Computed values

CCSD(T)//ωB97X-D3(BJ) predicts that gaseous AuBr2 (name: gold dibromide) has an adiabatic electron affinity of 4.43 eV.
HSE06 predicts that an added In atom (bonded to 4 O at 2.01 to 2.09 Å; 0.9 Å into the amorphous Al2O3 from the interface) at In on Al's site (charge 0; 0.9 Å into the amorphous Al2O3 from the interface) in a stack of amorphous Al₂O₃/amorphous InGaZn₄O₇ heterostructure (remark: one small model of the interface) has an indium partial atomic charge (IAO scheme, ground state) of 1.27 e.
r2SCAN+rVV10 gives an isolated HF molecule on free-standing 1L h-BN with an 16-atom pyrene-type pore whose 10 rim atoms are each bonded to one H (faces of the relaxed defect differ, and one is labelled the upper face) a ΔZPE at the permeation transition state relative to the gas phase of 0.028 eV.
r2SCAN molecular dynamics predicts that the recoil ejection of MoH from the surface of surface obtained by adding 14.3 H atoms per nm² to bare Mo(110) (whole MoH group kicked away from the surface along its normal, ligands shared with neighbours included, 10 Mo-Mo, 2 Mo-H and 2 H-Mo surface bonds, Mo 1.08 Å below the topmost atom, 0.84 nm² slab cell at 0 K, single trajectory, 8.426 eV recoil, fragment = kicked atoms and clinging ligands, less whatever has broken away) has a vertical rise of the escaping fragment at 144.26 fs of 3.51 Å and a vertical rise of the escaping fragment at 194.8 fs of 4.00 Å.
PBEsol on r2SCAN+rVV10 geometries predicts that a free-standing (-111) film of 6 cation layers cut from monoclinic (P21/c) Hf0.5Zr0.5O2 (Hf and Zr in alternate planes, with 2 H2O taken up on each face, doped with 2 Y for Hf and 1 O vacancy per 44 Å² cell, dopants in the second cation layer at the face with the higher vacuum level before doping) (remark: not checked against measurements) has an energy of solution of cubic bixbyite Y₂O₃ with formation of monoclinic HfO₂ of 0.503 eV per Y.
HSE06//r2SCAN+rVV10 predicts that the removal of one surface atom as AlF3(g) on rearranged F-bearing amorphous Al₂O₃ surface at an adsorbed HF coverage of 7.2 nm⁻² (1.11 nm² supercell) (remark: not checked against measurements; a rebuilt layer, which a real surface needn't reach; an upper bound; one patch of a glass that a learned potential made) has a ΔE_rem (minimum over sites found, any ligands supplied by the surface) of 2.20 eV.
rev-vdW-DF2//r2SCAN+rVV10 gives the reaction InMe3 → InMe2* + Me* (dissociative adsorption) on bare m-WO₃(001) (1.08 nm² supercell) (remark: not checked against measurements; charge probably enters the slab's conduction band, so it's sensitive to the k-mesh and method) a product energy referenced to the separated reactants, at the energetically preferred site found of -2.04 eV.
rev-vdW-DF2 on r2SCAN+rVV10 geometries predicts that the reaction Ge-Ge + H2O → Ge-OH + H-Ge of one molecule with one Ge-Ge bond in amorphous GeSe (at one 2.59 Å bond picked for a low transition state and for a low product, with the attacked Ge bonded to 2 Se and 1 Ge, and the leaving Ge to 3 Se and 1 Ge at angles of 107°, 116° and 122° to the bond) (remark: the same calculation in r2SCAN+rVV10 missed its lab check on reaction energies; a learned potential made the glass) has an E(product) − E(empty glass) − E(free molecule) of 0.14 eV.
binary-encounter-Bethe (BEB) theory on G0W0 levels//ωB97X-D3(BJ) gives gaseous MgMe(OH) (name: hydroxo(methyl)magnesium) (remark: not checked against measurements) a rate coefficient for ionization by electron impact (Maxwell–Boltzmann distribution, k_BT_e = 2 eV) of 2.8e-16 m³/s, a rate coefficient for ionization by electron impact (Maxwell–Boltzmann distribution, k_BT_e = 3 eV) of 2.2e-15 m³/s, a rate coefficient for ionization by electron impact (Maxwell–Boltzmann distribution, k_BT_e = 5 eV) of 1.3e-14 m³/s and a rate coefficient for ionization by electron impact (Maxwell–Boltzmann distribution, k_BT_e = 10 eV) of 6.5e-14 m³/s.
a mean-field microkinetic model on rev-vdW-DF2 (worse than guessing on published processes) predicts that Ti₅Si₃-on-Ti₅Si₃(0001) thermal ALD (Si/Ti-terminated surface) with Ti(CH₃CH(CH₃)O)4, SiCl₄ and H₂ dosed in that order (doses: 10 Pa for 2 s then 100 Pa for 10 s then 100 Pa for 10 s, with 5 s purges) (remark: this model missed its lab check; the model has no sink for the precursor's carbon, so any that stays limits growth; some by-products' volatility is assumed; no growth of Ti5Si3, with solid TiCl3 favoured; that may be false, as this functional puts deposition too far uphill) has a net Si atom uptake per ALD cycle at 100 °C of 0.00 atoms/nm² and a net Ti atom uptake per ALD cycle at 100 °C of 0.00 atoms/nm².
LAK on r2SCAN geometries gives the P63mc phase of AlN incorporating 1.3×10²¹ Sn atoms per cm³ in place of 2.78% of its Al atoms (neutral dopants on a regular lattice, r2SCAN cell of the dopant-free crystal, SOC off) (remark: not checked against measurements) a calculated majority-channel Sn s gap-level centroid, E − E_VBM of 3.79 eV, a calculated E_min − E_VBM of the majority-spin Sn s in-gap band of 3.62 eV, a calculated top of the majority-spin Sn s level in the gap above the valence band edge of 3.86 eV, a fractional occupation of the majority-spin Sn s level within the gap of 100 % and a Sn site projection of the spin-majority Sn s-derived gap state of 32 %.
PBEsol ΔSCF on r2SCAN geometries predicts that In on Zn's site next to Na on Zn's site in wurtzite ZnO [P63mc] (charge 0, atom: O with 2 Zn at 1.95 Å, 1 In at 2.02 Å and 1 Na at 2.21 Å, 2.0 Å from the defect) (remark: such values missed their lab check) has a binding-energy shift of the O 1s photoemission peak from its position in the defect-free material of -0.17 eV.
rev-vdW-DF2 gives Al(N(CH₃)₂)(C₂H₅)₂ adsorbed at the Al termination of D0₂₃ ZrAl₃(110) (remark: this method missed its lab check on binding energies; some starts fell apart, so it may be short-lived) a ΔG_ads (harmonic approximation, 200 °C, 10 Pa) of -0.58 eV, a ΔG_ads (harmonic approximation, 300 °C, 10 Pa) of -0.26 eV and a ΔG_ads (harmonic approximation, 400 °C, 10 Pa) of 0.05 eV.
RPBE//r2SCAN+rVV10 predicts that the reaction Sb(CH3)3(g) → Sb(CH3)2* + CH3* (dissociative adsorption; Sb(CH3)2 goes to the Ga atom and CH3 to the As atom) at two bonded surface atoms (bare Ga and bare As) on clean GaAs (111)A substrate with the (2×2) surface structure (1.66 nm² supercell) (remark: r2SCAN+rVV10 missed its lab check on barriers; a structure isn't fully relaxed) has an activation energy with respect to the adsorbed reactant of 2.52 eV, an energy of the transition state above the separated reactants of 2.48 eV and a reverse barrier of 1.68 eV.
LAK on r2SCAN geometries gives an In atom (with a share of the trapped electrons; neighbours O at 2.10, 2.10, 2.21, 2.32 and 2.33 Å; nearest metal In at 2.89 Å; 2.29 Å from the defect) at an O vacancy (charge 0; the missing O was bonded to 3 In and 1 Zn; nearest metals In at 1.8 Å, Zn at 2.1 Å, In at 2.3 Å, In at 2.3 Å and Ga at 3.3 Å) in amorphous 2:1:1 indium-gallium-zinc oxide (remark: such values missed their lab check, which had only other elements; a learned potential made the glass) a nuclear quadrupole interaction constant C_Q(¹¹⁵In) of 199 MHz and an electric-field-gradient (EFG) asymmetry η of 0.80.
DD-r2SCAN gives Se on O's site in monoclinic ZrO2 [P21/c] (on the O site with 3 Zr neighbours at a mean 2.09 Å, net spin 1 μB at charge +1 and 0 μB at charge 0) (remark: it has rearranged away from the named sites; one charge is never the lowest (negative U)) a generalised configuration coordinate offset ΔQ between the +1 and 0 charge states of 3.07 amu^½ Å and a max. atomic displacement, +1/0 of 0.27 Å.
r2SCAN predicts that a Ga atom (neighbours O at 1.82, 1.83, 1.98, 2.01 and 2.22 Å; nearest metal Ga at 2.82 Å; 2.66 Å from the defect) at an O vacancy (charge +2; the missing O was bonded to 3 Ga; nearest metals Ga at 2.4 Å, Ga at 2.7 Å, Ga at 2.8 Å, Ga at 3.0 Å and Ga at 3.0 Å) in amorphous Ga2O3 (remark: not checked against measurements; a learned potential made the glass; without the cell's charged background, about 0.2 eV higher per unit of positive charge; with the core hole its sign may differ) has an initial-state Ga 1s core-level shift (CLS) from the mean Ga binding energy in the defect-free film of 0.28 eV and a change in the atom's initial-state Ga 1s binding energy on introducing the defect of 0.55 eV.
HSE06 on r2SCAN geometries predicts that an O atom (bonded to 2 In and 1 Zn; 3.62 Å from the defect) at an O vacancy holding one H (charge -1; as H on metal; the missing O was bonded to 3 In; nearest metals In at 2.1 Å, In at 2.2 Å, In at 2.3 Å, Zn at 3.1 Å and Zn at 3.2 Å) in amorphous In-Zn-O with In:Zn = 1:1 (remark: such values missed their lab check; a learned potential made the glass; it may ionize in a larger cell; metals trap two of the electrons, and in HSE06 such forms are almost never as stable as charge +1) has a ¹⁷O C_Q of 3.76 MHz.
rev-vdW-DF2//r2SCAN+rVV10 predicts that the etch step (*Ge)2(*GeH)GeH + NF2(g) → (*Ge)2(*GeH)Ge• + NHF2(g) (NF2• taking H) on germanium (100) surface in the 2×1 reconstruction with one hydrogen atom at each end of every dimer (cell area 1.28 nm²) (remark: not checked against measurements) has a reactant adsorption energy (negative if bound) of -0.13 eV, an E_rxn (non-interacting products minus non-interacting reactants) of -0.26 eV, a relative energy of the adsorbed product state (separated reactants = 0) of -0.50 eV and a desorption energy of the gas-phase product of 0.24 eV.
CCSD(T)//ωB97X-D3(BJ) gives the gas-phase dissociative ionization e⁻ + GaCl(NMe2) → GaCl + NMe2⁺ (rearranged) + 2 e⁻ (remark: not checked against measurements) a minimum energy thermochemically required for the reaction at 0 K of 6.63 eV.
r2SCAN predicts that Mn solute in molybdenum carbide Mo₂C [Pbcn, orthorhombic] (element-rich limits at μi = μi(pure element) or where a vacancy formation energy reaches zero, other compounds neglected) (remark: not checked against measurements; this route is in doubt) has an equilibrium activation energy for diffusion by the interstitial mechanism, relative to its most stable site (Mo-rich limit) of 4.75 eV and an equilibrium activation energy for diffusion by the interstitial mechanism, relative to its most stable site (C-rich limit) of 5.01 eV.
HSE06 ΔSCF on r2SCAN geometries predicts that an O atom (of a hydroxyl; neighbours Ga at 1.82 Å (which has 4 O), In at 2.20 Å (4 O); H at 0.979 Å; 0.98 Å from the defect) at interstitial H (charge -1; as a hydroxyl; nearest metals Ga at 2.4 Å, In at 2.8 Å, In at 3.0 Å, In at 3.2 Å and Ga at 3.2 Å) in amorphous 3:2:1 indium-gallium-zinc oxide (remark: a learned potential made the glass; it may ionize in a larger cell; metals trap two of the electrons, and in HSE06 such forms are almost never as stable as charge +1; includes a lasting rearrangement of the glass; without the cell's charged background, about 0.2 eV higher per unit of positive charge) has an oxygen 1s core-level binding energy minus its mean value in the film without defects of 0.95 eV.
r2SCAN+rVV10 gives a surface Ir atom (bonded to H and 9 Ir; 0.1 Å above the adsorbate-free surface's top heavy atom) beside the adsorbed product of the step Et* → CH2=CH2* + H* (earlier: Et is adsorbed alone) on bare Ir(111) surface (areal coverage of 0.98 per square nanometer) (remark: the product may have lower forms) a r(Ir-H) of 1.59 Å, a shortest Ir–Ir bond length of 2.71 Å and a longest Ir–Ir bond length of 2.74 Å.
DD-PBE0 on HSE06 geometries gives technetium at the titanium position (TcTi) in rutile TiO₂ [P4₂/mnm, tetragonal] (charge -1, spin 1, about D2h symmetry, nucleus: Ti with 6 O at 1.86 to 2.05 Å, 2.84 Å from the atom with the most spin, mean of 2 alike) (remark: hardly checked against measurements for such a metal; much of the isotropic part may be the PAW potential's error; the orbital term is left out, and may be large) an A_iso(⁴⁷Ti) of -1.10 MHz.
HSE06-D3(BJ)//r2SCAN+rVV10 gives the ligand transfer F* + Ga(CH3)3 → CH3* + GaF(CH3)2, which hands CH3 to a top In atom (originally bonded to 6 F) on (01-12)-oriented InF₃ surface (1.17 nm² supercell) (remark: r2SCAN+rVV10 missed its lab check on barriers; a higher saddle may lie on the way; the barrier may be largely the molecule's release from another site; the saddle may be that of another motion) a ΔETS (relative to the separated reactants) of -0.55 eV and a transition-state energy relative to the adsorbed products of 0.67 eV.
ωB97M-V/SMD//B3LYP-D4 predicts that the aqueous oxidation of the Si-Si bond of SiH2(OH)-SiH3 (a cluster model of silicon) by H2O2 with HF (3 further explicit waters, etchant at 1 mol/L, its parts already together, multistep oxidation) (remark: this method missed its lab check) has a free energy of activation ΔG_act (25 °C, max. rise from reactants or any prior minimum) of 99.8 kJ/mol and a log10(k_Eyring/s⁻¹) per bond at 25 °C with 1 mol/L pre-associated etchant of -4.7.
r2SCAN molecular dynamics gives the recoil ejection of CuCl from the surface of surface obtained by adding 8.4 Cl atoms per nm² to bare Cu(110) (outward kick normal to the surface on all of CuCl including shared ligands, 7 Cu-Cu, 1 Cu-Cl, 2 Cl-Cu bonds to the surface, Cu 1.82 Å below the highest atom, A = 0.72 nm², T = 0 K) (remark: not checked against measurements) an outward translational energy of desorbed CuCl (estimated, 5.587 eV recoil) of 0.63 eV and an outward translational energy of desorbed CuCl (estimated, 5.894 eV recoil) of 1.26 eV.
r2SCAN molecular dynamics gives one impact of a neutral 35 eV Ar atom on bare Si(100), with buckled dimers (p(2×2)) (incident along the normal, aimed at a point 0.1 Å from the highest Si atom, on a line that passes 0.10 Å from Si at the top and 1.82 Å from Si 1.4 Å below the top, slab at 0 K, at the moment of the greatest force on the projectile) (remark: the slab is thin for this impact; one trajectory, not a mean) a depth of the projectile relative to the highest host atom (positive below, negative above) of -1.19 Å.
RPBE on r2SCAN geometries predicts that W on Pt's site in PtAl2 [Fm-3m] (rich limits set by the pure elements or spontaneous vacancies, ignoring other compounds) (remark: not checked against measurements) has a defect formation energy of dissolved W, Pt-rich chemical potentials, bulk W reference of 4.78 eV and a defect formation energy of dissolved W, Al-rich chemical potentials, bulk W reference of 2.14 eV.
LAK with a full core hole on r2SCAN geometries predicts that an O atom (neighbours Zn at 1.94 Å (which has 4 O), Zn at 1.95 Å (4 O), In at 2.08 Å (5 O)) in amorphous In-Zn-O with In:Zn = 2:1 (defect-free, melt-quenched sample 7, broadened by 1 eV, energy scale aligned to the experimental peak of ZnO) (remark: not checked against measurements; a learned potential made the glass) has an oxygen K-edge photoabsorption cross section at peak 1 of 4 of 1.07 Mb, an O K-edge absorption cross section at the 2nd of 4 peaks of 0.57 Mb, a maximum cross-section of the 3rd of 4 peaks in the O K-edge absorption spectrum of 0.62 Mb and a cross section at the 4th of 4 maxima in the O K-edge XANES of 0.48 Mb.
HSE06-D3(BJ) gives the band of the C-H stretch of CH bonded to two C and Ru (5 modes per cell) at the reacting site after the step N-H* + RuCp2 → N-Ru(C5H5)* + CpH on β-Si₃N₄(0001) with surface densities of 6.0 nm⁻² for NH₂ and 6.0 nm⁻² for NH (1.5 nm² surface cell) (remark: such values missed their lab check in r2SCAN+rVV10; the product may have lower forms) an intensity-weighted average harmonic wavenumber of 3237 cm-1.
r2SCAN gives the hydrogen-hydrogen pair (Hᵢ–Hᵢ) in rhombohedral LaAlO₃ [R-3c, rhombohedral] (charge +2, Ci symmetry, local vibrational mode: the 2nd highest of 5, shared by the defect's H and H) an ω_harm of 3399 cm-1 and an ω_harm (H → D at both defect H sites) of 2474 cm-1.